r2SCAN on HSE06 geometries run on c-BN, complex formed by a C dopant on a N site and an O dopant on a N site (CN–ON), charge +1, spin 1/2, about C1 symmetry, nucleus: N with 4 B at 1.56 to 1.59 Å, 2.51 Å from the atom with the most spin (remark: in a test radical the isotropic part was over 25% off the all-electron value) finished: isotropic part of the nitrogen-14 hyperfine tensor = 6.22 MHz, ¹⁴N anisotropic hyperfine constant b (A∥ = a + 2b) = 3.16 MHz
PBEsol on HSE06 geometries run on β-Si3N4 (P63/m), Ge on Si's site next to Mg on Si's site, charge -1, spin 1/2, about Cs symmetry, nucleus: N with 1 Si at 1.73 Å, 1 Ge at 1.82 Å and 1 Mg at 2.00 Å, with the most spin finished: isotropic part of the nitrogen-14 hyperfine tensor = 15.3 MHz, ¹⁴N anisotropic hyperfine constant b (A∥ = a + 2b) = 28.1 MHz, Voronoi spin population of the atom = 0.585 electrons
DD-PBE0 on HSE06 geometries run on wurtzite GaN (P6_3mc, hexagonal), complex formed by a F dopant on a N site and a Zn dopant on a Ga site (FN–ZnGa), charge 0, spin 1/2, about C1 symmetry, nucleus: N with 4 Ga at 1.94 to 1.96 Å, 1.96 Å from the atom with the most spin, the higher in isotropic coupling's size of 2 such (remark: this charge is never the stable one) finished: isotropic part of the nitrogen-14 hyperfine tensor = 29.2 MHz, ¹⁴N anisotropic hyperfine constant b (A∥ = a + 2b) = 2.85 MHz, CQ(¹⁴N) = -0.09 MHz, Voronoi spin population of the atom = 0.065 electrons
PBEsol on HSE06 geometries run on monoclinic ZrO2 (P21/c), N on O's site next to Sc on Zr's site, charge -1, spin 1/2, on the O site with 4 Zr at a mean 2.21 Å, about C1 symmetry, nucleus: N with 3 Zr at 2.15 to 2.21 Å and 1 Sc at 2.56 Å, part of the defect and with the most spin (remark: this charge is never the stable one) finished: isotropic part of the nitrogen-14 hyperfine tensor = 12.9 MHz, ¹⁴N anisotropic hyperfine constant b (A∥ = a + 2b) = 30.9 MHz, CQ(¹⁴N) = 5.50 MHz, Voronoi spin population of the atom = 0.706 electrons
HSE06 run on wurtzite AlN (P6_3mc, hexagonal), complex formed by an O dopant on a N site and a Zn dopant on an Al site (ON–ZnAl), charge +1, spin 1/2, about Cs symmetry, nucleus: N with 3 Al at 1.91 Å and 1 Zn at 2.13 Å, with the most spin finished: isotropic part of the nitrogen-14 hyperfine tensor = 14.2 MHz, ¹⁴N anisotropic hyperfine constant b (A∥ = a + 2b) = 25.7 MHz, CQ(¹⁴N) = 5.05 MHz, electric field gradient asymmetry parameter = 0.02, Voronoi spin population of the atom = 0.530 electrons, site-projected net spin of s character (PAW sphere) = 0.012 electrons